First-principles data

compound & space group & system & theory & remark & result \\
\hline
vacant O site in amorphous In–Ga–Zn oxide (In:Ga:Zn = 1:3:6) & - & - & DD-PBE0 & a learned potential made the glass; not checked against measurements; in r2SCAN it would probably ionise first at most sites; a larger cell would probably lower r2SCAN's barrier at most sites & site-to-site spread (SD) of the lowest single-jump vacancy barrier, q = 0 0.71 eV \\
amorphous 1:1:2 indium-gallium-zinc oxide & - & O atom (bonded to 1 In, 1 Ga and 2 Zn at 1.95 to 2.27 Å), pristine, quenched model 1 & r2SCAN & such values missed their lab check; a learned potential made the glass & electric quadrupole coupling constant C_Q of the O-17 nucleus 2.45 MHz; electric field gradient asymmetry parameter 0.84 \\
dissociative electron attachment to gas-phase GaClBr$_{2}$ yielding GaBr$_{2}$⁻ + Cl & - & - & r2SCAN-D4//ωB97X-D3(BJ) & not checked against measurements & E$_{th}$ (thermochemical, 0 K) 1.00 eV \\
Mo(C$_{6}$H$_{6}$)$_{2}$ adsorbed on the Mo(321) surface & - & - & detailed balance with unit sticking on rev-vdW-DF2 & this method missed its lab check on binding energies & log10 k$_{des}$ (s⁻¹) at 200 °C -35.6; log10 k$_{des}$ (s⁻¹) at 300 °C -26.5; log10 k$_{des}$ (s⁻¹) at 400 °C -20.1 \\
amorphous InGaZnO4 & - & In atom (bonded to 6 O; 3.89 Å from the defect) at interstitial H (charge -1; as a hydroxyl; nearest metals In at 2.5 Å, In at 2.5 Å, In at 2.6 Å, Zn at 2.9 Å and Ga at 3.1 Å) & r2SCAN & such values missed their lab check, which had only other elements; a learned potential made the glass; metals trap two of the electrons, and in HSE06 such forms are almost never as stable as charge +1; includes a lasting rearrangement of the glass & C_Q(¹¹⁵In) -153 MHz; electric field gradient asymmetry parameter 0.76 \\
tetragonal O$_{3}$PbTi & P4mm & magnesium replacing lead & HSE06 & - & single stable charge state of the dopant 0.00 e \\
P adatom overlayer on Ni(111) & - & lateral cell area: 0.85 nm² & rev-vdW-DF2 & - & work function of the adsorbate-covered surface at 1.2 per nm² 5.35 eV; mean atoms-in-molecules (Bader) net charge per adsorbate at 1.2 per square nanometre -0.03 e; work function of the adsorbate-covered surface at 4.7 per nm² 5.35 eV; mean atoms-in-molecules (Bader) net charge per adsorbate at 4.7 per square nanometre -0.02 e; work function of the adsorbate-covered surface at 7.1 per nm² 5.26 eV; mean atoms-in-molecules (Bader) net charge per adsorbate at 7.1 per square nanometre -0.02 e \\
hexagonal Al$_{5}$W (10$\bar{1}$1) surface & P6$_{3}$22 & outer planes as cut: Al/W/Al/Al at depths of 0.0/0.3/0.6/1.0 Å & optB88-vdW//rev-vdW-DF2 & not checked against measurements & specific surface energy (at mid-range chemical potentials) 1.95 J/m² \\
amorphous-phase Ga$_{2}$O$_{3}$ & - & O atom (bonded to 3 Ga; 2.70 Å from the defect) at an O vacancy (charge 0; the missing O was bonded to 3 Ga; nearest metals Ga at 1.4 Å, Ga at 1.6 Å, Ga at 2.1 Å, Ga at 3.0 Å and Ga at 3.4 Å) & r2SCAN & not checked against measurements; a learned potential made the glass; with the core hole its sign may differ & initial-state ΔBE(O 1s) vs. the O mean in the defect-free film 0.18 eV; initial-state oxygen 1s core-electron binding energy minus that of the same atom without the defect -0.16 eV \\
N$_{2}$ adsorbed on Rh(111) already carrying 9.9 O adatoms per square nanometre & - & lateral cell area: 1.01 nm² & rev-vdW-DF2 & the search may have missed a lower arrangement of the layer & net Bader charge of the adsorbate 0.00 e; Δφ on adsorption -0.03 eV; wavenumber of the stiffest harmonic adsorbate mode 2350 cm⁻¹ \\
aqueous etching reaction in which HF acts with H$_{3}$PO$_{4}$ to split the Si–N bond of Si(NH$_{2}$)$_{2}$(OH)-NHSiH$_{3}$ (a model cluster for Si3N4) & - & 3 extra explicit H2O, [preassociated etchant] = 1 M, associative mechanism & LC-ωPBE-D3(BJ)/SMD//B3LYP-D4 & this method missed its lab check; the vibrations don't confirm a saddle; probably overstates the barrier, as another protonated group would leave first; ωB97M-V's Si-N barriers are far below those from measured etch rates & largest free energy barrier at 25 °C measured from the reactants or any preceding on- or off-pathway minimum 74.7 kJ/mol; log10 of the per-bond transition state theory rate in s⁻¹ at 25 °C with 1 M preformed etchant complex -0.3 \\
Si-doped polar orthorhombic ZrO$_{2}$ (Pca2₁) with Si on 3.12% of cation sites & - & zero pressure, one Zr$_{31}$SiO$_{64}$ SQS & LDA & not checked against measurements & bulk modulus K (VRH) 213 GPa; Hill-averaged shear modulus 101 GPa \\